r2SCAN run on disilicon dinitride oxide, PKA on the N sublattice, sinoite structure, axes c < b < a, bonded to 3 Si, 200-atom cell at 0 K, kicked along [0.24 -0.08 -1], 35° from pointing at a bonded neighbour, on a line that passes 1.0 Å from the Si atom 1.4 Å ahead, one trajectory after a recoil of 20.6 eV (remark: not checked against measurements) finished: trajectory maximum of E_pot − E_pot(perfect crystal) = 17.17 eV
r2SCAN run on molybdenum disulfide, PKA on the Mo sublattice, 2H polytype, bonded to 6 S, 150-atom cell at 0 K, at r2SCAN+rVV10's lattice, kicked about 3° off [-1010], 38° from pointing at a bonded neighbour, on a line that passes 1.5 Å from the S atom 1.9 Å ahead, one trajectory after a recoil of 42.8 eV (remark: not checked against measurements) finished: trajectory maximum of E_pot − E_pot(perfect crystal) = 33.98 eV
r2SCAN molecular dynamics run on aluminum arsenide in F-43m, PKA on the As sublattice, bonded to 4 Al, 144-atom cell at 0 K, kicked about 3° off [100], 52° from pointing at a bonded neighbour, on a line that passes 1.9 Å from the Al atom 4.3 Å ahead, one trajectory after a recoil of 13.1 eV finished: E_pot(t = 6.91 fs) − E_pot(perfect crystal) = 0.82 eV, E_pot(t = 8.91 fs) − E_pot(perfect crystal) = 1.29 eV, E_pot(t = 13.05 fs) − E_pot(perfect crystal) = 2.33 eV, E_pot(t = 19.72 fs) − E_pot(perfect crystal) = 3.69 eV, E_pot(t = 27.12 fs) − E_pot(perfect crystal) = 4.75 eV, E_pot(t = 41.44 fs) − E_pot(perfect crystal) = 7.11 eV
r2SCAN molecular dynamics run on indium gallium arsenide (InGaAs2), PKA on the Ga sublattice, CuAu-ordered zinc blende structure, bonded to 4 As, 144-atom cell at 0 K, kicked along [0.33 -1 -0.5], 25° from pointing at a bonded neighbour, on a line that passes 1.0 Å from the As atom 2.3 Å ahead, one trajectory after a recoil of 11.9 eV finished: E_pot(t = 6.96 fs) − E_pot(perfect crystal) = 0.84 eV, E_pot(t = 8.99 fs) − E_pot(perfect crystal) = 1.49 eV, E_pot(t = 13.29 fs) − E_pot(perfect crystal) = 3.38 eV, E_pot(t = 18.23 fs) − E_pot(perfect crystal) = 5.23 eV, E_pot(t = 27.94 fs) − E_pot(perfect crystal) = 3.59 eV, E_pot(t = 40.45 fs) − E_pot(perfect crystal) = 3.71 eV